DFT results

When rhombohedral H6 Ni1 Sr1(112̄0) surface [R3̄m, #166] (thickness t = 11.6 Å) is calculated with BEEF-vdW, the electron affinity is 3.95 eV.
When monoclinic In1 P1 Rb1(010) surface [C2/m, #12] (thickness t = 10.4 Å) is calculated with optB88-vdW, the electron affinity is 2.50 eV.
We ran DFT (PBEsol) on tetragonal In2 S4 Te1(100) surface [I4/m, #87] (thickness t = 10.9 Å) and found that its electron affinity is 4.65 eV.
When a free-standing 2D crystal of triclinic In2 S2 Se1 Si1 [P1̄, #2] (N = 2 layers) is calculated with r²SCAN+rVV10, the electron affinity is 3.03 eV.